DFT results

crystal; functional; magnetic moment [Bohr magnetons per atom]
ilmenite-type TlSbO₃; r²SCAN+rVV10; 0.00